Calculated properties

Task: estimate the DFT (PBEsol) result for monoclinic In3Ga3P5As (Cm) (superlattice with a 1 + 1 repeat).
Answer: energy of formation -0.27 eV per atom

Task: estimate the r2SCAN+D3(BJ) result for Ag3Au3In2 (P-6m2) (remark: doubtful: it includes the strain energy of another functional's geometry).
Answer: energy of formation -0.13 eV per atom